Simulation summary

With PBEsol ΔSCF on r2SCAN+rVV10 geometries, we obtain for a C atom (bonded to H and 2 C; one of 3 alike) of intact adsorbed pyridine on 0.25 ML O(fcc)/Ir(111)-(2×2) (adsorbate coverage of 0.98 per nm²) (remark: not checked against measurements; at best metastable, as a reacted form is lower) a core-level C 1s binding-energy shift (relative to C bonded to H and 2 C in gaseous pyridine, 1.39 and 1.39 Å from its heavy neighbours, after adding the adsorbate-free surface's work function) of -0.39 eV. With r2SCAN with HSE06 band edges, we obtain for a magnesium atom occupying a gallium lattice site (Mg_Ga) in wurtzite GaN (under the most favourable growth conditions for the dopant, Δμ_Mg = -0.85 eV and Δμ_Ga = -0.27 eV relative to the elemental phases) (remark: not checked against measurements) a formation energy (charge 0, Fermi level at VBM) of 2.18 eV, a formation energy (charge -1, Fermi level at VBM) of 2.50 eV and a formation energy with the Fermi level at midgap of 0.89 eV. With LAK on r2SCAN geometries, we obtain for heavily doped Si (Fd-3m) with N substituting for 1.85% of the host atoms (9.2×10²⁰ cm⁻³) (ordered neutral dopants, r2SCAN lattice parameters of the pristine host, site symmetry 3m, spin-orbit coupling neglected) (remark: not checked against measurements; another form is close in energy, and other methods may prefer it; other states lie between the host-like edges) a computed HOMO–LUMO gap of the doped supercell over the sampled k-points of 0.183 eV. With rev-vdW-DF2, we obtain for parallel-stacked bilayer MoS2 along the AbA BcB → AbA CaC sliding path (vertical pressure P_z = 4 GPa, site labels in bottom-up order, uppercase anions) (remark: the same calculation in r2SCAN+rVV10 missed its lab check; sensitive to the choice of valence shells) a Frenkel–Kontorova width of a shear-type domain wall of 2.45 nm. With CCSD(T)//ωB97X-D3(BJ), we obtain for the gas-phase dipolar dissociation e⁻ + IrBr(CO)2 → IrBr(CO)⁻ + CO⁺ + e⁻ (remark: not checked against measurements) a thermochemical reaction threshold ΔE(0 K) of 13.14 eV. Calculations on the reaction O-H* + HfCp(NMe2)3 → O-Hf(C5H5)(NMe2)2* + HNMe2 (HfCp(NMe2)3 = (cyclopentadienyl)tris(dimethylamido)hafnium) at a full inhibitor layer of 3-hexyne (bound by hexyne + H* → C6H11*; 2.5 per nm²) on non-crystalline HfO2 with 6.7 surface OH groups per square nanometer (1.19 nm² surface unit cell, gas-phase pressure of 10 Pa) with transition-state theory on r2SCAN+rVV10 (remark: not checked against measurements; a surface atom is drawn up, over an unknown barrier; an unconfirmed saddle; one patch of a glass that a learned potential made; with estimated vibrations) yield a log10 of the net rate per site in s⁻¹ at 150 °C, ignoring competing reactions of -23.8, a log10 of the net rate per site in s⁻¹ at 250 °C, ignoring competing reactions of -20.6 and a log10 of the net rate per site in s⁻¹ at 350 °C, ignoring competing reactions of -18.4. Calculations on the oxygen-platinum pair (O_i–Pt_Si) in c-Si (charge -1, spin 1/2, about Cs symmetry, nucleus: Si with 4 Si at 2.36 to 2.37 Å, 5.92 Å from the atom with the most spin, mean of 2 alike) with HSE (remark: sensitive to the k-mesh; rough, as it's sensitive to the k-mesh; the isotropic part lacks core polarization) yield an isotropic ²⁹Si hyperfine parameter A_iso of -34.0 MHz and an axial component b of the ²⁹Si hyperfine tensor (A∥ = a + 2b) of -4.11 MHz. Calculations on cyclo[CH2CH2CH2CH2CH2CH2] adsorbed on Ru(0001) with rev-vdW-DF2 yield an internal C-C bond length of the adsorbate of 1.52 angstrom. Calculations on the reaction [C6H4N3]* + MoO2Cl2 → Cl* + [C6H4N3]MoO2Cl* at a full inhibitor layer of benzotriazole (bound by benzotriazole → C6H4N3* + ½ H2; 5.0 per nm²), less one molecule per cell, on bare TiN(100) surface (A = 1.78 nm² per cell) with rev-vdW-DF2//r2SCAN+rVV10 (remark: not checked against measurements; an unconfirmed saddle) yield a transition-state energy referenced to the reactants at infinite separation of 1.41 eV. Calculations on a Cl atom (bonded to Si; accepting 2 H bonds from O; one of 2 alike) of intact adsorbed SiH2Cl2 on hydroxylated α-Al2O3(0001) termination with 15.3 μ-OH/nm² (adsorbate coverage of 0.73 per nm²) with PBEsol ΔSCF on r2SCAN+rVV10 geometries (remark: not checked against measurements; a bond of the surface opens) yield a Cl 2p3/2 core-level shift (CLS) from the line of Cl bound to Si in gas-phase SiH2Cl2 of -3.57 eV. Calculations on H atom transfer from adsorbed COOH to the Al-terminated RuAl(100) surface, leaving CO2* with rev-vdW-DF2 (remark: not checked against measurements) yield a reaction energy at infinite separation of the adsorbed species of -0.70 eV. With rev-vdW-DF2, we obtain for breakdown of CH3CH(CH3)NC(CH3)NC(CH)CH3 already adsorbed on Co/Si-terminated CoSi(100) into CH3CH(CH3)NC(CH3)N* and CH3CCH* (remark: this method missed its lab check) a transition-state energy relative to the adsorbed reactant of 0.52 eV. Calculations on the gas-phase reaction NH3 + Si(OCH3)(OSiH3)3 → Si(OH)(OSiH3)3 + CH3NH2 (second reactant: a molecular model of a methoxy group; surface modeled: silica) with ωB97M-V//ωB97X-D3(BJ) (remark: not checked against measurements) yield a Δ_rH(298 K) of -8.5 kJ/mol, a reaction free energy ΔG at 100 °C and 1 bar of -14.5 kJ/mol, a reaction free energy ΔG at 200 °C and 1 bar of -16.7 kJ/mol, a reaction free energy ΔG at 300 °C and 1 bar of -19.1 kJ/mol and a reaction free energy ΔG at 400 °C and 1 bar of -21.5 kJ/mol. With optB88-vdW//rev-vdW-DF2, we obtain for SiH3 adsorbed on Mo(110) (remark: the same calculation in rev-vdW-DF2 missed its lab check) a formation energy w.r.t. SiH4(g) + H2(g) of -1.95 eV. With r²SCAN, we obtain for the Σ29 (520)[001] symmetric tilt grain boundary in CsCl-type NiAl a shortest Al-Al contact of 2.54 angstrom, a minimum Al-Ni distance of 2.35 angstrom and a shortest Ni-Ni contact of 2.36 angstrom. With HISS, we obtain for Sn_Ga with an additional H near the a-SiO2/a-InGaZnO4 interface, model 2 (at a depth of 6.3 Å in amorphous InGaZnO4 from interface 1) (remark: one site in one model; not checked against measurements) an E_bind of H (isolated-atom reference, positive = stable against loss of the atom), E_F at the amorphous InGaZnO4 VBM of 6.38 eV, a dissociation energy for release of a free H atom, E_F at midgap of a-InGaZnO4 of 4.61 eV and a binding energy of H relative to a free H atom (positive if bound), Fermi level at the CBM of amorphous InGaZnO4 of 2.83 eV. Calculations on a rhenium atom occupying a scandium lattice site (Re_Sc) in ordered Sc0.125Al0.875N (Cm) (alloy with ordered site occupancies) with r²SCAN yield a nearest-neighbour Re–N distance, charge state +4 of 1.83 angstrom, a magnitude of the Re displacement from its lattice site for defect charge +4 of 0.02 angstrom, a nearest-neighbour Re–N distance, charge state +3 of 1.86 angstrom, a magnitude of the Re displacement from its lattice site for defect charge +3 of 0.02 angstrom, a nearest-neighbour Re–N distance, charge state +1 of 1.91 angstrom and a magnitude of the Re displacement from its lattice site for defect charge +1 of 0.23 angstrom. With r2SCAN on r2SCAN+rVV10 geometries, we obtain for the reaction Zr-O + H2O → Zr-OH + H-O of one molecule with one Zr-O bond in ZrSiO4 (amorphous) (for one 2.07 Å Zr–O bond chosen for its low-energy transition state, attacked Zr coordinated by 5 O, leaving O by 3 Zr, Zr–O–Zr angles 99° and 155° to that bond) (remark: the same calculation in r2SCAN+rVV10 missed its lab check on reaction energies; a learned potential made the glass; other bonds change too; the search is unsure in glasses with a metal; the attacked bond doesn't fully break) a ΔE_r with respect to the isolated gas molecule and the empty glass host (exothermic if < 0) of -0.99 eV. Calculations on the reaction cyclo[CH2CH2CH2CH2CH]* → cyclo[CH2CH2CH2CHCH]* + H* on Rh(211) with harmonic transition-state theory on optB88-vdW//rev-vdW-DF2 (remark: the same calculation in rev-vdW-DF2 missed its lab check on barriers) yield a log10 of the forward rate constant in s⁻¹ at 200 °C of 12.9, a log10 of the forward rate constant in s⁻¹ at 300 °C of 12.9, a log10 of the forward rate constant in s⁻¹ at 400 °C of 13.0 and a base-10 logarithm of the per-site reverse rate constant in s⁻¹ at 300 °C and unit coverages of 7.2. Calculations on an O atom (bonded to 1 In, 1 Ga and 1 Zn; 3.71 Å from the defect) at an O vacancy holding one H (charge -1; as H on metal; the missing O was bonded to 2 In, 1 Ga and 1 Zn; nearest metals In at 1.9 Å, Ga at 1.9 Å, Zn at 2.0 Å, In at 2.7 Å and Ga at 3.6 Å) in amorphous InGaZnO4 (cooled at 270 K/ps) with LAK on r2SCAN geometries (remark: such values missed their lab check; a learned potential made the glass; it may ionize in a larger cell; metals trap two of the electrons, and in HSE06 such forms are almost never as stable as charge +1) yield a ¹⁷O C_Q of 5.15 MHz. Calculations on the gas-phase conversion of SiHCl3 to SiCl3OCH3 via protonolysis by CH3OH with release of H2 with r2SCAN-D4//ωB97X-D3(BJ) yield a Δ_rH(298 K) of -110.8 kJ/mol. Calculations on Mo adsorbed on the Si-terminated (112) surface of tetragonal MoSi2 with 14.5 preadsorbed O atoms per nm² (in-plane cell area 1.24 nm²) with rev-vdW-DF2 (remark: this method missed its lab check on clean surfaces; the surface itself rearranges; the layer rearranges into a higher form than its reference, and a lower one may exist; the layer has a lower arrangement that the search missed; may include a further rebuilding of the surface) yield a formation energy referenced to solid Mo of 0.60 eV and a shift in adsorption energy vs. the clean surface (positive if weaker) of -0.10 eV. Calculations on the gas-phase ion-pair formation e⁻ + MoCpH(CO)3 → MoCpH(CO)2⁻ + CO⁺ + e⁻ with B2GP-PLYP-D3(BJ)//ωB97X-D3(BJ) (remark: not checked against measurements) yield a thermochemical reaction threshold ΔE(0 K) of 14.44 eV. With r2SCAN+rVV10, we obtain for the reaction Ga* + F* + Si(CH3)3(OCH3)(g) → Ga(OCH3)* + SiF(CH3)3(g) at a top Ga atom (originally bonded to 3 F and 2 O) on fluorinated β-Ga2O3 (010) surface with an F coverage of 11.6 nm⁻² (surface area of 1.37 nm² per cell) (remark: not checked against measurements; the surface is metastable, as it has a lower form) an energy of reaction for ligand uptake of -0.72 eV.